Computed values

- NH$_3$-mediated Al–N bond scission in the AlN model cluster Al(OH)$_2$(H$_2$O)-NHAl(OH)$_2$(H$_2$O) in water, 3 added explicit waters, c(etchant) = 1 mol/L, via initial addition of the new group to the metal: ωB97M-V/SMD//B3LYP-D4 (remark: this method missed its lab check; includes the metal's uptake of water; the metal may hold too few waters; forms with a further bridge, which can be much lower, were left out) free energy of the pre-reaction complex with respect to the isolated reactants at 25 °C -21.2 kJ mol⁻¹, Gibbs free energy of the first transition state (Al-N bond formation) relative to the separated reactants at 25 °C 18.9 kJ mol⁻¹, intermediate free energy referenced to the free reactants (bond not yet broken, entering group other than water bonded to the metal, 25 °C) -6.2 kJ mol⁻¹, free energy of the second transition state (Al–N bond breaking) relative to the isolated reactants at 25 °C 44.8 kJ mol⁻¹, relative free energy of the product complex (PC) at 25 °C, with the sum of the isolated reactants set to zero -33.9 kJ mol⁻¹
- Zr-N scission by OH⁻ at an oxidized Zr nitride surface (aqueous, cluster model ZrF$_3$-NHZr(OH)$_3$), with 3 extra water molecules treated explicitly, 1 mol L⁻¹ etchant, via hydrolysis: LC-ωPBE-D3(BJ)/SMD//B3LYP-D4 (remark: this method missed its lab check; includes the metal's uptake of water; the metal may hold too few waters; forms with a further bridge, which can be much lower, were left out) free energy of the pre-reaction complex with respect to the isolated reactants at 25 °C -187.3 kJ mol⁻¹, ΔG(separated reactants → TS) at 25 °C for Zr–N rupture -141.3 kJ mol⁻¹, relative free energy of the product complex (PC) at 25 °C, with the sum of the isolated reactants set to zero -245.0 kJ mol⁻¹
- aqueous cleavage of the Si-O bond of Si(CH=CH2)(OH)2-OSiH3 (a cluster model of a low-k film or a silane's monolayer) by water, model with 3 extra explicit waters, reacting associatively in pure water: PBE0-D3(BJ)/SMD//B3LYP-D4 (remark: this method missed its lab check) free energy of the pre-reaction complex with respect to the isolated reactants at 25 °C 7.0 kJ mol⁻¹, ΔG(INT) vs. separated reactants (adduct, 25 °C) 93.9 kJ mol⁻¹, relative free energy of the product complex (PC) at 25 °C, with the sum of the isolated reactants set to zero 20.0 kJ mol⁻¹
- the aqueous cleavage of the Si-O bond of Si(OH)3-OSi(OH)3 (a cluster model of SiO2) by F⁻ with NH4⁺, 3 further explicit waters, etchant at 1 mol/L, its parts already together, associative path: r²SCAN-D4/SMD//B3LYP-D4 (remark: this method missed its lab check) free energy of the pre-reaction complex with respect to the isolated reactants at 25 °C -10.9 kJ mol⁻¹, Gibbs free energy of the first transition state (Si-F bond formation) relative to the separated reactants at 25 °C 22.6 kJ mol⁻¹, ΔG(INT) vs. separated reactants (adduct, 25 °C) 6.4 kJ mol⁻¹, free energy of the second transition state (Si–O bond breaking) relative to the isolated reactants at 25 °C 42.1 kJ mol⁻¹, relative free energy of the product complex (PC) at 25 °C, with the sum of the isolated reactants set to zero 7.6 kJ mol⁻¹
- aqueous Si(OSiH$_3$)$_2$(OH)-OH + F⁻ reaction (Si–O cleavage, SiO$_2$ cluster model), extra explicit waters: 3, etchant: 1 M, mechanism: associative: LC-ωPBE-D3(BJ)/SMD//B3LYP-D4 (remark: this method missed its lab check) free energy of the pre-reaction complex with respect to the isolated reactants at 25 °C 23.9 kJ mol⁻¹, Gibbs free energy of the first transition state (Si-F bond formation) relative to the separated reactants at 25 °C 47.9 kJ mol⁻¹, ΔG(INT) vs. separated reactants (adduct, 25 °C) 35.6 kJ mol⁻¹, free energy at 25 °C of the transition state TS2 for Si–O cleavage with 2-fold H transfer relative to the reactants at infinite separation 97.8 kJ mol⁻¹, relative free energy of the product complex (PC) at 25 °C, with the sum of the isolated reactants set to zero 32.1 kJ mol⁻¹
- hydrolysis of the Si–O bond of Si(CH$_3$)$_2$F-OSiH$_3$ (a low-k organosilicate cluster model) in aqueous solution, model with 3 extra explicit waters, reacting associatively in pure water: DLPNO-CCSD(T)/CBS//B3LYP-D4 plus ωB97M-V/SMD solvation (remark: this method missed its lab check) free energy of the pre-reaction complex with respect to the isolated reactants at 25 °C 28.8 kJ mol⁻¹, G(TS1) − ΣG(isolated reactants) at 25 °C (Si–O bond formation and 2 H transfers) 121.1 kJ mol⁻¹, ΔG(INT) vs. separated reactants (adduct, 25 °C) 105.1 kJ mol⁻¹, relative free energy of the product complex (PC) at 25 °C, with the sum of the isolated reactants set to zero 34.2 kJ mol⁻¹
- the aqueous cleavage of the Zn-O bond of Zn(OH)(H2O)2-OZn(OH)(H2O)2 (a cluster model of an oxide of In, Ga, Zn or Sn, such as IGZO or ITO) by acid hydrolysis with H3O⁺, 3 further explicit waters, etchant at 1 mol/L, hydrolysis: ωB97M-V/C-PCM//B3LYP-D4 (remark: this method missed its lab check; a structure keeps a stray imaginary mode; includes the metal's uptake of water; the metal may hold too few waters; forms with a further bridge, which can be much lower, were left out) free energy of the pre-reaction complex with respect to the isolated reactants at 25 °C -59.3 kJ mol⁻¹
- the aqueous cleavage of the Si-Si bond of SiH2(OH)-SiH3 (a cluster model of silicon) by HF2⁻, 3 further explicit waters, etchant at 1 mol/L, associative path: PBE0-D3(BJ)/SMD//B3LYP-D4 (remark: this method missed its lab check) free energy of the pre-reaction complex with respect to the isolated reactants at 25 °C 18.3 kJ mol⁻¹, Gibbs free energy of the first transition state (Si-F bond formation) relative to the separated reactants at 25 °C 58.0 kJ mol⁻¹, relative free energy ΔG of the adduct IM1 at 25 °C (separated reactants taken as zero) 34.0 kJ mol⁻¹, Gibbs free energy of TS2 (Si–Si bond cleavage) relative to the separated reactants at 25 °C 63.5 kJ mol⁻¹, G$_{rel}$ of intermediate 2 after bond scission and attachment of a new group to the center (25 °C, reference: separated reactants) 55.7 kJ mol⁻¹, ΔG(separated reactants → H-transfer TS3) at 25 °C 55.0 kJ mol⁻¹
- H$_3$PO$_4$-mediated Ge–Te bond scission in the GeTe model cluster GeH$_2$(OH)-TeGeH$_3$ in water, direct reaction in 1 M etchant without forming an adduct, 3 extra explicit solvent waters: ωB97M-V/C-PCM//B3LYP-D4 (remark: this method missed its lab check) free energy of the pre-reaction complex with respect to the isolated reactants at 25 °C 22.2 kJ mol⁻¹, relative free energy of the product complex (PC) at 25 °C, with the sum of the isolated reactants set to zero 61.7 kJ mol⁻¹
- HF-mediated Si–Ge bond scission in the SiGe model cluster SiH(GeH$_3$)$_2$-GeH$_3$ in water, extra explicit waters: 3, etchant: 1 M, mechanism: associative: ωB97M-V/C-PCM//B3LYP-D4 (remark: this method missed its lab check) free energy of the pre-reaction complex with respect to the isolated reactants at 25 °C 42.8 kJ mol⁻¹, relative free energy ΔG of the adduct IM1 at 25 °C (separated reactants taken as zero) 101.4 kJ mol⁻¹, G$_{rel}$ of transition state 2 (H transfer and Si–Ge bond rupture, 25 °C, zero at the isolated reactants) 124.8 kJ mol⁻¹, G$_{rel}$ of intermediate 2 after bond scission and attachment of a new group to the center (25 °C, reference: separated reactants) 111.6 kJ mol⁻¹, relative free energy of the product complex (PC) at 25 °C, with the sum of the isolated reactants set to zero -22.5 kJ mol⁻¹
- the aqueous cleavage of the Ge-Si bond of GeH2(SiH3)-SiH3 (a cluster model of SiGe) by H2F3⁻, 3 further explicit waters, etchant at 1 mol/L, direct path with no adduct: ωB97M-V/C-PCM//B3LYP-D4 (remark: this method missed its lab check) free energy of the pre-reaction complex with respect to the isolated reactants at 25 °C 36.7 kJ mol⁻¹, transition-state free energy at 25 °C for germanium–fluorine bond formation, germanium–silicon bond cleavage and 2 hydrogen transfers, referenced to infinitely separated reactants 179.9 kJ mol⁻¹, relative free energy of the product complex (PC) at 25 °C, with the sum of the isolated reactants set to zero 27.5 kJ mol⁻¹
- aqueous cleavage of the Si-Si bond of SiH2(OH)-SiH2BH3⁻ (a cluster model of boron-doped silicon) by F⁻, extra explicit waters: 3, etchant: 1 M, mechanism: associative: PBE0-D3(BJ)/SMD//B3LYP-D4 (remark: this method missed its lab check; continuum solvation is poor at so high a charge) free energy of the pre-reaction complex with respect to the isolated reactants at 25 °C 26.5 kJ mol⁻¹, Gibbs free energy of the first transition state (Si-F bond formation) relative to the separated reactants at 25 °C 74.9 kJ mol⁻¹, ΔG(INT) vs. separated reactants (adduct, 25 °C) 57.4 kJ mol⁻¹, ΔG(TS2) vs. separated reactants (Si–Si cleavage, 2 H transfers, 25 °C) 127.7 kJ mol⁻¹, relative free energy of the product complex (PC) at 25 °C, with the sum of the isolated reactants set to zero -48.0 kJ mol⁻¹
- acidic Ga–P hydrolysis (cluster: Ga(OH)$_2$(H$_2$O)-PH$_2$, model for: GaP, etchant: aq. H$_3$O⁺), no further explicit waters, etchant at 1 mol/L, hydrolysis: ωB97M-V/C-PCM//B3LYP-D4 (remark: this method missed its lab check; includes the metal's uptake of water; the metal may hold too few waters; with so few waters the separated reactants lie too high, so the etchant seems too reactive) free energy of the pre-reaction complex with respect to the isolated reactants at 25 °C -79.6 kJ mol⁻¹, Gibbs energy of the first transition state relative to the separated reactants (2 H transfers, 25 °C) 0.0 kJ/mol, relative Gibbs free energy of the intermediate at 25 °C (bond not yet cleaved, nothing new on the metal centre apart from water, separated reactants = 0) -68.5 kJ mol⁻¹, free energy of the second transition state (Ga–P bond breaking) relative to the isolated reactants at 25 °C -56.3 kJ mol⁻¹, relative free energy of the product complex (PC) at 25 °C, with the sum of the isolated reactants set to zero -57.5 kJ mol⁻¹
- aqueous cleavage of the Al-N bond of [Al(OH)3-NH2]⁻ (a cluster model of AlN in an alkali) by acid hydrolysis with H3O⁺, with 3 extra water molecules treated explicitly, 1 mol L⁻¹ etchant, via hydrolysis: DLPNO-CCSD(T)/CBS//B3LYP-D4 plus ωB97M-V/SMD solvation (remark: this method missed its lab check; includes the metal's uptake of water; the metal may hold too few waters) free energy of the pre-reaction complex with respect to the isolated reactants at 25 °C -105.4 kJ mol⁻¹, ΔG(separated reactants → TS) at 25 °C for Al–N rupture -75.0 kJ mol⁻¹, relative free energy of the product complex (PC) at 25 °C, with the sum of the isolated reactants set to zero -119.1 kJ mol⁻¹
- the aqueous cleavage of the Si-Si bond of SiH3-SiH3 (a cluster model of silicon) by H3PO4, 3 further explicit waters, etchant at 1 mol/L, direct path with no adduct: r²SCAN-D4/SMD//B3LYP-D4 (remark: this method missed its lab check) free energy of the pre-reaction complex with respect to the isolated reactants at 25 °C 32.5 kJ mol⁻¹, free-energy barrier from the separated reactants for Si–O bond formation and Si–Si bond cleavage with 2 hydrogen transfers at 25 °C 126.6 kJ mol⁻¹, relative free energy of the product complex (PC) at 25 °C, with the sum of the isolated reactants set to zero -45.4 kJ mol⁻¹
- aqueous cleavage of the Si-Si bond of Si(OH)-Si across the dimer of a nine-atom cage cut from Si(100) and capped with H (a cluster model of silicon) by HF, extra explicit waters: 3, etchant: 1 M, mechanism: associative: ωB97M-V/SMD//B3LYP-D4 (remark: this method missed its lab check) free energy of the pre-reaction complex with respect to the isolated reactants at 25 °C 20.2 kJ mol⁻¹, relative free energy ΔG of the adduct IM1 at 25 °C (separated reactants taken as zero) 54.6 kJ mol⁻¹, Gibbs free energy of TS2 (Si–Si bond cleavage) relative to the separated reactants at 25 °C 56.0 kJ mol⁻¹, G$_{rel}$ of intermediate 2 after bond scission and attachment of a new group to the center (25 °C, reference: separated reactants) 49.9 kJ mol⁻¹, relative free energy of TS3 (2 H transfers, 25 °C, isolated reactants = 0) 51.5 kJ mol⁻¹, relative free energy of the product complex (PC) at 25 °C, with the sum of the isolated reactants set to zero -87.4 kJ mol⁻¹